Computed values

r2SCAN meta-GGA gives Li2MnS2 [P-3m1, #164] a density of 2.75 g/cm^3, a signed distance to the hull of all other phases (positive above) of 54 meV atom⁻¹ and an E_coh of 3.76 eV per atom. HSEsol gives BaCu2ThTe4 [C2/m, #12] a formation enthalpy of -1.1 eV per atom. r2SCAN meta-GGA gives CsReH8 [C2/m, #12] a H Bader charge of -0.26 e. HSE06 hybrid DFT gives NaInF4 [I41/amd] a computed minimum direct band gap of 5.91 eV and a density of 4.88 g/cm^3. r2SCAN meta-GGA predicts that SbBO3 [P21/c] has a cell volume per atom of 14 A^3/atom. HSE06 hybrid DFT gives KCu3O4 [P4/mmm] a computed energy gap of 2.3 eV. r2SCAN+U+rVV10 predicts that inverse spinel cobalt gallate [Imma, #74] has a cell volume per atom of 10 A^3/atom. DFT (PBE) gives Nb2Ir2InSb [I-42d, #122] a density of 11.06 g/cm^3, a signed distance to the hull of all other phases (positive above) of -44 meV atom⁻¹ and an E_coh of 6.05 eV per atom. r2SCAN+U predicts that Sr2TaVO6 [C2/m] has a cell volume per atom of 12 A^3/atom. r2SCAN meta-GGA predicts that NaLaTe4 [P4/nbm] has a formation enthalpy of -1.1 eV per atom. r2SCAN+rVV10 gives barium zirconium selenide (BaZrSe3) [Fddd, #70] a magnetic moment of 0.0 μB per atom. DFT (PBE) gives CrNb3Se6 [P6_322, #182] a computed energy gap of 0.0 eV.